Calculated properties

glassy Sn26.2Zn10.7O63.1 by DFT-r2SCAN (remark: a learned potential made the glass) → static dielectric constant 14.5
glassy Hf17.4Ba11.2Al10.1O61.2 by DFT-r2SCAN (remark: a learned potential made the glass) → static dielectric constant 13.5
amorphous Hf84Al16 oxynitride with 35% N by DFT-r2SCAN (remark: a learned potential made the glass) → static dielectric constant 21.5
glassy La22.2Hf14.8O63 by DFT-r2SCAN (remark: a learned potential made the glass) → static dielectric constant 23.0
amorphous Zr69Sc31 oxide by DFT-r2SCAN (remark: a learned potential made the glass) → static dielectric constant 21.4
glassy Si12.8Ge9.5B7.1P4.4O66.2 by DFT-r2SCAN (remark: a learned potential made the glass) → static dielectric constant 4.68
glassy Hf20.7Si9Zr3.7O66.7 by DFT-r2SCAN (remark: a learned potential made the glass) → static dielectric constant 14.2
glassy Hf24.3La15.5O36.7N23.5 by DFT-r2SCAN (remark: a learned potential made the glass) → static dielectric constant 24.9
glassy Zr18.3Ti11.9La3.7O66 by DFT-r2SCAN (remark: a learned potential made the glass) → static dielectric constant 24.1
glassy Hf19.5Zr11.7Si4.3O51.6N12.9 by DFT-r2SCAN (remark: a learned potential made the glass) → static dielectric constant 19.7
amorphous Hf43Al31Ta26 oxide by DFT-r2SCAN (remark: a learned potential made the glass) → static dielectric constant 16.0
glassy silicon-antimony-tellurium (31 at.% Si, 15 at.% Sb and 54 at.% Te) by DFT-r2SCAN (remark: a learned potential made the glass) → static dielectric constant 16.3
glassy Hf16.2Al11.3Si7.7O64.8 by DFT-r2SCAN (remark: a learned potential made the glass) → static dielectric constant 12.2
glassy germanium-antimony-selenium-sulfur (33 at.% Ge, 20 at.% Sb, 41 at.% Se and 6 at.% S) by DFT-r2SCAN (remark: a learned potential made the glass) → static dielectric constant 21.8
glassy Hf13.5Y9.4Ta9.1La1.7O66.3 by DFT-r2SCAN (remark: a learned potential made the glass) → static dielectric constant 19.7
glassy In20.8Zn11.8Sn8.1O59.3 by DFT-r2SCAN (remark: a learned potential made the glass) → static dielectric constant 14.6
glassy Hf22Sr11.4Al4.5O62.1 by DFT-r2SCAN (remark: a learned potential made the glass) → static dielectric constant 14.8
glassy Ga37.1Zn3.7O59.3 by DFT-r2SCAN (remark: a learned potential made the glass) → static dielectric constant 11.5
glassy Sn17.5Mg8Ga6.9In5.7O61.9 by DFT-r2SCAN (remark: a learned potential made the glass) → static dielectric constant 13.2
glassy Sn17Zn8.5Zr7In4.4O63.1 by DFT-r2SCAN (remark: a learned potential made the glass) → static dielectric constant 16.4
glassy indium-germanium-tellurium (14 at.% In, 22 at.% Ge and 64 at.% Te) by DFT-r2SCAN (remark: a learned potential made the glass) → static dielectric constant 27.0
glassy Ta27.3Si1.4O71.2 by DFT-r2SCAN (remark: a learned potential made the glass) → static dielectric constant 16.5
glassy Hf15Al11.6Ta7.5O66 by DFT-r2SCAN (remark: a learned potential made the glass) → static dielectric constant 14.7
glassy In31.8Mg6.6Al2.9O58.7 by DFT-r2SCAN (remark: a learned potential made the glass) → static dielectric constant 14.4
glassy Si0.333C0.667:H (40 at.% H, mass density 2.053 g cm⁻³) by DFT-r2SCAN (remark: a learned potential made the glass) → static dielectric constant 6.16
glassy arsenic-tellurium-selenium-sulfur (27 at.% As, 14 at.% Te, 28 at.% Se and 31 at.% S) by DFT-r2SCAN (remark: a learned potential made the glass) → static dielectric constant 11.0
glassy Ta14Zr11.2Ti5.9O69 by DFT-r2SCAN (remark: a learned potential made the glass) → static dielectric constant 22.5
amorphous Al45Sr27Si23Ba5 oxynitride with 32% N by DFT-r2SCAN (remark: a learned potential made the glass) → static dielectric constant 10.7
glassy Ta13.6Al11.9Zr5Si2.6O66.9 by DFT-r2SCAN (remark: a learned potential made the glass) → static dielectric constant 13.1
amorphous Ge17Se50Te33 by DFT-r2SCAN (remark: a learned potential made the glass) → static dielectric constant 15.4
glassy Hf12.4Lu12Zr11O64.7 by DFT-r2SCAN (remark: a learned potential made the glass) → static dielectric constant 19.3
amorphous Si66Mg26La8 oxide by DFT-r2SCAN (remark: a learned potential made the glass) → static dielectric constant 6.54